DFT results

second intermediate in the aqueous cleavage of the Si-C bond of SiF3-C6H5 (a cluster model of a low-k film, as made or after a plasma) by OH⁻, 3 further explicit waters, etchant at 1 mol/L, associative path; at this point: adduct
functional: ωB97M-V/SMD//B3LYP-D4
Si-C Wiberg bond order (bond to the leaving group): 0.67
intrinsic atomic orbital charge on the central Si: 1.85 e
intrinsic atomic orbital charge on the leaving C: -0.40 e

the intermediate in the aqueous cleavage of the Si-C bond of Si(OH)F2-CH3 (a cluster model of a low-k organosilicate) by two HF, 3 further explicit waters, etchant at 1 mol/L, its parts already together, associative path; at this point: adduct
functional: ωB97M-V/SMD//B3LYP-D4
Si-C Wiberg bond order (bond to the leaving group): 0.74
intrinsic atomic orbital charge on the central Si: 1.89 e
intrinsic atomic orbital charge on the leaving C: -0.92 e

first intermediate in the aqueous cleavage of the Si-C bond of SiF3-CH2Cl (a cluster model of a low-k film, as made or after a plasma) by HF2⁻, 3 further explicit waters, etchant at 1 mol/L, associative path; at this point: adduct
functional: ωB97M-V/SMD//B3LYP-D4
Si-C Wiberg bond order (bond to the leaving group): 0.72
intrinsic atomic orbital charge on the central Si: 1.97 e
intrinsic atomic orbital charge on the leaving C: -0.71 e

intermediate in the aqueous cleavage of the Si-C bond of SiF3-CH2OH (a cluster model of a low-k film, as made or after a plasma) by HF, 3 further explicit waters, etchant at 1 mol/L, associative path; at this point: adduct
functional: ωB97M-V/SMD//B3LYP-D4
Si-C Wiberg bond order (bond to the leaving group): 0.75
intrinsic atomic orbital charge on the central Si: 1.94 e
intrinsic atomic orbital charge on the leaving C: -0.50 e

second intermediate in the aqueous cleavage of the Si-C bond of SiF3-CH2F (a cluster model of a low-k film, as made or after a plasma) by HF2⁻, 3 further explicit waters, etchant at 1 mol/L, associative path; at this point: adduct
functional: ωB97M-V/SMD//B3LYP-D4
Si-C Wiberg bond order (bond to the leaving group): 0.67
intrinsic atomic orbital charge on the central Si: 1.90 e
intrinsic atomic orbital charge on the leaving C: -0.38 e

first transition state in the aqueous cleavage of the Si-C bond of SiH-CH2 at a corner of the cage Si4(CH2)6, whose other corners bear H (a cluster model of SiC) by water, 3 further explicit waters, in pure water, associative path; at this point: Si-O forms and 2 H transfers
functional: ωB97M-V/SMD//B3LYP-D4
Si-C Wiberg bond order (bond to the leaving group): 0.76
intrinsic atomic orbital charge on the central Si: 1.28 e
intrinsic atomic orbital charge on the leaving C: -1.08 e
Si-O Wiberg bond order (forming bond): 0.54